Crystal  Space group  System  Method  Remark  Result
Ca2RhCu3  R-3m, no. 166  Mg in dilute solid solution  r2SCAN  it replaces Ca; with a chemical potential of -0.38 eV for the replaced atom  solution enthalpy referenced to the pure solute element -0.32 eV
MgHgSe2  P3m1, no. 156  Mg vacancy (VMg), at the chemical potential limit most favorable to the defect  r2SCAN+rVV10 with HSE06 band edges  -  E_f(q = -2, EF = E_VBM) 2.84 eV